Simulation summary

We ran r2SCAN+rVV10 on a Pca2_1 ZrO2 (001) slab in vacuum (6 cation layers) (polar axis along c, 1×2 supercell (53 Å²) with 2 OH⁻ adsorbed on the positive surface and 2 H⁺ on the negative surface, 2 Al substituting for Zr and 1 oxygen vacancy, dopants in the outermost cation layer of the positive polar surface) (remark: not checked against measurements; includes a lasting rearrangement of the host) and found that its mean effective coordination number of Al is 4.0, its mean bond length of Al is 1.776 Å, its mean Bader charge of Al is 2.48 e, its shortest distance from Al to Al is 3.49 Å, its shortest distance from Al to O vacancy is 2.27 Å and its mean change in the bond vectors far from the dopants is 0.03 Å. When an isolated slab with 6 metal-atom layers built from bulk P21/c HfO2 in the (-111) orientation (bare, doped with 1 Al for Hf and 1 interstitial H per 44 Å² cell, dopants in the outermost cation layer) is calculated with r2SCAN+rVV10 (remark: not checked against measurements), the mean effective coordination number of Al is 4.9, the mean bond length of Al is 1.875 Å, the mean Bader charge of Al is 2.50 e, the shortest distance from Al to H is 4.10 Å and the mean change in the bond vectors far from the dopants is 0.01 Å.